cubic ZnS(110) on top of PbTe(110); r²SCAN+rVV10; work of separation W_sep 0.399 J/m2; d_min (film–substrate) 2.71 angstrom; interfacial dipole energy 0.894 eV
TmAu(100) contact to ZnSnO3(11-20); r²SCAN+rVV10 with HSE06 band edges (remark: this method failed a lab check: a barrier's change between two metals on one substrate; 4f levels left out); Schottky barrier Φ_n -0.669 eV; Schottky barrier Φ_p 3.81 eV
Y3CuGeS7 (P63); HSE06; calculated smallest direct gap 2.86 eV [observed: band gap = 2.12 eV (hexagonal, approximate value)]
RbMnF3(100)/cubic CuI(100) heterointerface; r²SCAN+rVV10 with HSE06 band edges; valence band offset of the film with respect to the substrate -1.20 eV; conduction band offset of the film with respect to the substrate 1.73 eV
Mg(0001) on top of CaS(100); r²SCAN+rVV10 (remark: this method failed a lab check: work of separation); work of separation W_sep 0.445 J/m2
cubic ZnS(100)/Ag2ZnSnS4(001) heterointerface; r²SCAN+rVV10 with HSE06 band edges; valence band offset of the film with respect to the substrate 0.382 eV; conduction band offset of the film with respect to the substrate 2.46 eV
TlCuTiTe3 (P21/m); r²SCAN; modulus of rigidity 15 GPa; modulus of elasticity in tension 39 GPa
Fm-3m RbF(100) on Pmc21 InGaN2(100) [wurtzite (11-20)]; r²SCAN+rVV10 with HSE06 band edges; valence band offset of the film with respect to the substrate -4.67 eV; conduction band offset of the film with respect to the substrate 1.48 eV